Computed values

| compound | case | method | remark | result |
|---|---|---|---|---|
| m-phase ZrO2 (P21/c) containing magnesium at 6.25% and tantalum at 12.5% of all cations | fully relaxed Zr26Ta4Mg2O64 supercell, one special quasi-random structure | r²SCAN | - | mean static permittivity (at fixed strain) 20.7; lowest principal static permittivity (at fixed strain) 17.0; middle principal static permittivity (at fixed strain) 21.5; highest principal static permittivity (at fixed strain) 23.5 |
| ZrO2 with the monoclinic P21/c structure, Nd acceptors on 6.25% of the cation sublattice, O-site vacancies (1.56%) providing charge compensation | epitaxially strained to the (111) plane of the polar phase at +2% biaxial strain, in its own lowest-energy orientation, single Zr30Nd2O63 SQS | r²SCAN | not checked against measurements | mean static permittivity (at fixed strain) 22.2; static permittivity normal to the film (at fixed strain, with its long axis at about 55° to the film's normal, its twofold axis at about 55° to the film's normal and the normal within its obtuse angle) 22.5; mean optical permittivity 4.95; lowest principal static permittivity (at fixed strain) 18.9; middle principal static permittivity (at fixed strain) 23.0; highest principal static permittivity (at fixed strain) 24.5 |
| P42/nmc-phase Hf0.5Zr0.5O2 with 3.12% Sr cation substitution, charge-compensated by vacancies on 1.56% of O sites, plus uncompensated vacancies on another 3.12% of O sites | fully relaxed Zr16Hf15SrO61 supercell, one special quasi-random structure | r2SCAN+rVV10 | this method missed its lab check; the tetragonal cell is distorted, and is tetragonal only on average | mean static permittivity (at fixed strain) 32.8; lowest principal static permittivity (at fixed strain) 26.2; middle principal static permittivity (at fixed strain) 33.5; highest principal static permittivity (at fixed strain) 38.5 |
| anatase TiO2 co-doped with 1 Lu substituting for Ti and 1 interstitial H per 16 formula units | lowest-energy arrangement found, σ = 0, space group Pm, anatase reference axes with a ≤ b, monodomain at 0 K, constant strain | PBEsol | the same calculation in r2SCAN+rVV10 missed its lab check | mean static permittivity 50.5; static permittivity along a 63.5; static permittivity along b 60.1; static permittivity along c 27.9 |
| m-phase ZrO2 (P21/c) containing scandium at 6.25% and tungsten at 3.12% of all cations | fully relaxed Zr29Sc2WO64 supercell, one special quasi-random structure | HSE06 | - | mean static permittivity (at fixed strain) 19.7; lowest principal static permittivity (at fixed strain) 16.3; middle principal static permittivity (at fixed strain) 20.4; highest principal static permittivity (at fixed strain) 22.3 |
| P42/nmc tetragonal ZrO2 containing 6.25% zinc and 6.25% molybdenum on the metal sites | fully relaxed Zr28Zn2Mo2O64 supercell, one special quasi-random structure | PBEsol | the same calculation in r2SCAN+rVV10 missed its lab check; the tetragonal cell is distorted, and is tetragonal only on average; the cell is held, and may deform if free | mean static permittivity (at fixed strain) 40.2; lowest principal static permittivity (at fixed strain) 22.6; middle principal static permittivity (at fixed strain) 42.3; highest principal static permittivity (at fixed strain) 55.6 |
| polar orthorhombic (Pca21) HfO2 with Ho on 6.25% of the cation sites and compensating vacancies on 1.56% of the O sites | stress-free, one quasi-random Hf30Ho2O63 cell | r²SCAN | - | mean static permittivity (at fixed strain) 21.7; static permittivity along the long axis a (at fixed strain) 19.1; static permittivity along b (at fixed strain) 23.2; static permittivity along the polar axis c (at fixed strain) 22.8 |
| tetragonal (P42/nmc) ZrO2 with Ba on 3.12% of the cation sites and Mo on 3.12% of the cation sites | stress-free, one quasi-random Zr30BaMoO64 cell | r²SCAN | the same calculation in r2SCAN+rVV10 missed its lab check | mean static permittivity (at fixed strain) 47.2; lowest principal static permittivity (at fixed strain) 20.5; middle principal static permittivity (at fixed strain) 57.1; highest principal static permittivity (at fixed strain) 64.0 |
| CaTiO3 (perovskite, 8 f.u.) with 1 Bi-for-Ca and 1 Na-for-Ca substitutions | stress-free Pm cell, most stable ordering found, pseudocubic frame with a ≤ b ≤ c, single-domain state at 0 K, strain held fixed | r2SCAN+rVV10 with PBEsol's Born charges and ε∞ | this method missed its lab check; the perovskite cell's tilts and polarity may come from its cation order; the cell is polar, so this may be a frozen ferroelectric's response; r2SCAN+rVV10 overestimates undoped CaTiO3's permittivity | mean static permittivity 250; static permittivity along a 305; static permittivity along b 325; static permittivity along c 120 |
| rutile TiO2 with 2 In for Ti and 1 O vacancy in 24 formula units | lowest arrangement found, stress-free, space group P1, the ideal rutile cell's axes a ≤ b, single domain at 0 K and fixed strain | PBEsol | the same calculation in r2SCAN+rVV10 missed its lab check; the rutile cell can't hold a distortion that may lower it; a very soft mode makes the permittivity uncertain along one axis; the cell is polar, so this may be a frozen ferroelectric's response; undoped rutile TiO2 comes out much too soft | mean static permittivity 321; static permittivity along a 177; static permittivity along b 149; static permittivity along c 640 |
| TiO2 (anatase, 16 f.u.) with P on 1 of the Ti sites and N on 1 of the O sites | lowest-energy config. found, stress = 0, SG P1, ideal anatase axes, a ≤ b, single domain, const. strain, T = 0 K | LDA | the same calculation in r2SCAN+rVV10 missed its lab check; the cell is polar, so this may be a frozen ferroelectric's response | mean static permittivity 38.0; static permittivity along a 44.9; static permittivity along b 44.8; static permittivity along c 24.3 |
| monoclinic (P21/c) ZrO2 with La on 6.25% of cation sites and Cl on 3.12% of anion sites | fully relaxed Zr30La2O62Cl2 supercell, one special quasi-random structure | r²SCAN | - | mean static permittivity (at fixed strain) 21.7; lowest principal static permittivity (at fixed strain) 18.3; middle principal static permittivity (at fixed strain) 22.9; highest principal static permittivity (at fixed strain) 23.9 |
| m-phase Hf0.5Zr0.5O2 (P21/c) containing yttrium at 6.25% and phosphorus at 6.25% of all cations | fully relaxed Hf14Zr14Y2P2O64 supercell, one special quasi-random structure | PBEsol | - | mean static permittivity (at fixed strain) 18.9; lowest principal static permittivity (at fixed strain) 16.0; middle principal static permittivity (at fixed strain) 18.4; highest principal static permittivity (at fixed strain) 22.2 |
| perovskite BaZrO3 with 1 C for Zr in 8 formula units | stress-free, space group Cm, pseudocubic axes a ≤ b ≤ c, single domain at 0 K and fixed strain | LDA | the same calculation in r2SCAN+rVV10 missed its lab check; the cell is polar, so this may be a frozen ferroelectric's response | mean static permittivity 36.9; static permittivity along a 35.1; static permittivity along b 37.7; static permittivity along c 37.7 |
| B1 MgO in which 1 Mg atoms are replaced by Sc and 1 more by Li, in 16 formula units | lowest-energy ordering found, zero-stress cell, space group I4/mmm, pseudocubic lattice parameters a ≤ b ≤ c, single domain at 0 K under fixed strain | r2SCAN+rVV10 with PBEsol's Born charges and ε∞ | this method missed its lab check; r2SCAN+rVV10 misses the rise in permittivity seen in real (Be,Mg)O films | mean static permittivity 10.6; static permittivity along a 10.6; static permittivity along b 10.6; static permittivity along c 10.8 |
| tetragonal (P42/nmc) ZrO2 with Ba on 6.25% of the cation sites and Nb on 12.5% of the cation sites | stress-free, one quasi-random Zr26Nb4Ba2O64 cell | r²SCAN | the same calculation in r2SCAN+rVV10 missed its lab check; the tetragonal cell is distorted, and is tetragonal only on average; the cell is held, and may deform if free | mean static permittivity (at fixed strain) 37.3; lowest principal static permittivity (at fixed strain) 20.0; middle principal static permittivity (at fixed strain) 38.1; highest principal static permittivity (at fixed strain) 53.8 |
| monoclinic (P21/c) Hf0.5Zr0.5O2 with Gd on 6.25% of the cation sites, Ge on 3.12% of the cation sites and compensating vacancies on 1.56% of the O sites | stress-free, one quasi-random Zr15Hf14Gd2GeO63 cell | PBEsol | - | mean static permittivity (at fixed strain) 19.3; lowest principal static permittivity (at fixed strain) 16.2; middle principal static permittivity (at fixed strain) 20.0; highest principal static permittivity (at fixed strain) 21.7 |
| TiO2 in the anatase structure with 1 Ti vacancy accompanying 4 Ti-site P per 12 formula units | lowest-energy config. found, stress = 0, SG P1, ideal anatase axes, a ≤ b, single domain, const. strain, T = 0 K | PBEsol | the same calculation in r2SCAN+rVV10 missed its lab check; the anatase cell is partly reconstructed | mean static permittivity 21.8; static permittivity along a 20.1; static permittivity along b 28.9; static permittivity along c 16.3 |
| tetragonal (P42/nmc) phase of HfO2 doped with Li on 6.25% of cation sites, with 4.69% of the O sites vacant for charge compensation | fully relaxed Hf30Li2O61 supercell, one special quasi-random structure | r²SCAN | the same calculation in r2SCAN+rVV10 missed its lab check; the tetragonal cell is distorted, and is tetragonal only on average | mean static permittivity (at fixed strain) 27.9; lowest principal static permittivity (at fixed strain) 23.5; middle principal static permittivity (at fixed strain) 27.6; highest principal static permittivity (at fixed strain) 32.7 |
| P-substituted TiO2 (rutile phase, 4 P replacing Ti, 1 Ti vacancy, 16 f.u. cell) | lowest-energy configuration found, relaxed to zero stress, space group P1, ideal rutile axes with a ≤ b, single domain at 0 K and constant strain | LDA | the same calculation in r2SCAN+rVV10 missed its lab check; the rutile cell can't hold a distortion that may lower it; the cell is polar, so this may be a frozen ferroelectric's response; undoped rutile TiO2 comes out much too soft | mean static permittivity 32.5; static permittivity along a 28.9; static permittivity along b 32.4; static permittivity along c 36.1 |
| tetragonal (P42/nmc) Hf0.5Zr0.5O2 with Zn on 3.12% of the cation sites and compensating vacancies on 1.56% of the O sites | clamped to the polar phase's (111) plane at +2% biaxial strain, in its own lowest orientation, one quasi-random Zr16Hf15ZnO63 cell | r²SCAN | the same calculation in r2SCAN+rVV10 missed its lab check; the tetragonal cell is distorted, and is tetragonal only on average | mean static permittivity (at fixed strain) 34.6; static permittivity normal to the film (at fixed strain, with its fourfold axis at about 55° to the film's normal) 30.2; lowest principal static permittivity (at fixed strain) 19.6; middle principal static permittivity (at fixed strain) 39.1; highest principal static permittivity (at fixed strain) 45.3 |
| polar orthorhombic (Pca21) Hf0.5Zr0.5O2 with Al on 6.25% of the cation sites and P on 6.25% of the cation sites | stress-free, one quasi-random Hf14Zr14Al2P2O64 cell | r2SCAN+rVV10 | - | mean static permittivity (at fixed strain) 24.2; static permittivity along the long axis a (at fixed strain) 19.6; static permittivity along b (at fixed strain) 24.4; static permittivity along the polar axis c (at fixed strain) 28.7 |
| Ruddlesden-Popper phase Sr4Zr3O10 | monodomain P21/c phase under (001) epitaxial strain of 0%, referred to ideal Ruddlesden-Popper axes a ≤ b, fixed-strain response at 0 K | r2SCAN+rVV10 with PBEsol's Born charges and ε∞ | not checked against measurements; the Ruddlesden-Popper cell can't hold tilts that may lower it | mean static permittivity 28.7; static permittivity normal to the film 21.0; static permittivity along a 32.6; static permittivity along b 32.6; static permittivity along c 21.0 |
| polar o-ZrO2 co-doped on the cation sublattice with Ge (6.25%) and Sn (6.25%) | fully relaxed Zr28Ge2Sn2O64 supercell, one special quasi-random structure | r2SCAN+rVV10 | - | mean static permittivity (at fixed strain) 29.5; static permittivity along the long axis a (at fixed strain) 19.6; static permittivity along b (at fixed strain) 30.5; static permittivity along the polar axis c (at fixed strain) 38.3 |
| perovskite SrTiO3 with 6 Ca for Sr and 6 Zr for Ti in 8 formula units | one quasi-random cell, stress-free, space group P1, pseudocubic axes a ≤ b ≤ c, single domain at 0 K and fixed strain | r2SCAN+rVV10 with PBEsol's Born charges and ε∞ | this method missed its lab check; the perovskite cell's tilts and polarity may come from its cation order; the cell is polar, so this may be a frozen ferroelectric's response; omits the quantum motion that keeps real SrTiO3 non-polar | mean static permittivity 46.3; static permittivity along a 62.4; static permittivity along b 45.5; static permittivity along c 30.9 |
| perovskite BaTiO3 with 4 K for Ba and 4 Nb for Ti in 8 formula units | one quasi-random cell, stress-free, space group Cc, pseudocubic axes a ≤ b ≤ c, single domain at 0 K and fixed strain | r2SCAN+rVV10 with PBEsol's Born charges and ε∞ | this method missed its lab check; the cell is polar, so this may be a frozen ferroelectric's response | mean static permittivity 168; static permittivity along a 81.4; static permittivity along b 211; static permittivity along c 211 |